Crystal, System, Theory, Remark, Initial-state ΔBE(Zn 1s) vs. the Zn mean in the defect-free film [eV], "Zn 1s binding energy shift in the initial-state approximation, relative to the same atom without the defect [eV]"
amorphous InGaZnO4, "Zn atom (bonded to 4 O; to 5 O without the defect; 2.50 Å from the defect) at an O vacancy (charge 0; the missing O was bonded to 1 In, 1 Ga and 2 Zn; nearest metals Ga at 1.8 Å, In at 2.3 Å, Zn at 2.5 Å, Zn at 2.5 Å and Zn at 3.2 Å)", r2SCAN meta-GGA, not checked against measurements; a learned potential made the glass; with the core hole its sign may differ, 0.22, 0.64